Calculated properties

Q: What does DFT-r2SCAN give for PbSn4Se5 (C2/m) (-1.2% biaxial strain in the (001) plane)?
A: The cell volume per atom is 27.3 Å^3/atom.